Computed values

[vdW-DF-C09] SrCaMg2Zn2Ge4 (C222) (remark: doubtful: it includes the strain energy of another functional's geometry): mixing energy relative to SrMgZnGe2 and CaMgZnGe2 in the I-4m2 structure = 3.077 meV per atom